An O atom (neighbours Ga at 1.83 Å (which has 3 O), Ga at 1.84 Å (4 O), Zn at 2.03 Å (4 O); 3.08 Å from the defect) at an O vacancy holding one H (charge 0; as H on metal; the missing O was bonded to 1 In, 1 Ga and 1 Zn; nearest metals In at 1.5 Å, Ga at 1.8 Å, Zn at 2.2 Å, Zn at 3.4 Å and Zn at 3.5 Å) in amorphous InGaZnO4 of low density (5.24 g/cm³) was studied in DFT-r2SCAN (remark: a learned potential made the glass; this form is never the stable one in HSE06), where its net s spin on the atom (in its PAW sphere) equals 0.009 electrons and its net p spin on the atom (in its PAW sphere) equals 0.052 electrons.
An H atom (neighbours Ga at 1.64 Å (which has 3 O), In at 2.06 Å (5 O); nearest O at 2.52 and 2.70 Å) at an O vacancy with one H 2.8 Å away (charge 0; as H on metal; the missing O was bonded to 2 In, 1 Ga and 1 Zn; the metals nearest to the vacant site are In at 1.2 Å, Zn at 1.9 Å, Ga at 2.5 Å, In at 3.2 Å and Zn at 3.4 Å) in a-InGaZnO (In:Ga:Zn = 1:3:6) was studied in HSE06 on r²SCAN geometries (remark: a learned potential made the glass; it may ionize in a larger cell; this form is never the stable one in HSE06), where its net s spin on the atom (in its PAW sphere) equals 0.005 electrons.